Within r2SCAN ΔSCF on r2SCAN+rVV10 geometries, a surface Ru atom (bonded to 9 Ru, and to 2 C of the adsorbate; level with the adsorbate-free surface's top heavy atom; one of 3 alike) beside the adsorbed product of the step RuCp2 → Ru(C5H5)* + C5H5* on bare Ru(0001) (coverage 0.99 per nm²) (remark: its lab check passed, but had no case like this; the product may have lower forms) is found to have a Ru 3d5/2 binding energy (referenced to the Fermi level, calibrated to one measured line) of 279.71 eV, a Ru 3d5/2 relative binding energy (substrate line set to zero) of -0.28 eV, a Ru 3d5/2 CLS in the initial-state approximation, relative to the substrate peak of -0.25 eV and a Ru 3d5/2 final-state shift vs. the substrate line of -0.03 eV.